First-principles data

When ordered Mg0.5Hg0.5Se0.5Te0.5 (R3m) is calculated with GGA-PBEsol, the lowest optical phonon frequency at Γ (imaginary shown as negative) is 30.00 cm⁻¹.

We ran Tersoff (force field) on 4H-SiC (P63mc) (+0.5% biaxial strain in the (0001) plane) and found that its lowest optical phonon frequency at Γ (imaginary shown as negative) is 233.8 cm⁻¹.

When TaMoN2 (P4/mmm) is calculated with DFT-LDA, the lowest optical phonon frequency at Γ (imaginary shown as negative) is -330.1 cm⁻¹.

We ran MACE-MPA-0 (machine-learned potential) on Au6SbAsO8 (P23) and found that its lowest optical phonon frequency at Γ (imaginary shown as negative) is -131.8 cm⁻¹.